(110) half-Heusler ZrNiGe surface, 6.2 Å thick film by rVV10 (remark: doubtful: it includes the strain energy of another functional's geometry) → surface energy σ 2.18 J/m²
HfLi4Hg (space group C2/m) by vdW-DF-cx → density of states within about 0.4 eV of the Fermi energy 0.588 states/eV per atom